{"compound": "Li2Ni2TiO5 (lithium nickel titanium oxide)", "space_group": "P-1", "method": "r2SCAN+U", "computed Eg [eV]": 3.0}